According to rev-vdW-DF2, Cu(hfac)(vtms) adsorbed on Al-terminated θ-CuAl2(001) precovered with 1.6 hfac per nm² (1.83 nm² cell, hfac: hexafluoroacetylacetonate, vtms: vinyltrimethylsilane, SiC5H12) (remark: the surface itself rearranges; the layer rearranges into a higher form than its reference, and a lower one may exist) has a nearest surface Al distance from adsorbate Cu of 2.45 angstrom, a nearest surface Al distance from adsorbate O of 1.78 angstrom, a nearest surface Al distance from adsorbate C of 2.16 angstrom, a max. Cu-C bond length (adsorbate) of 2.15 angstrom, a longest C–C bond in the adsorbed species of 1.53 angstrom and a max. C-Si bond length (adsorbate) of 1.90 angstrom.